First-principles data

r2SCAN+SOC run on Al4NbRu5 in P4/m finished: density of states within about 0.2 eV of the Fermi energy = 0.510 states/eV per atom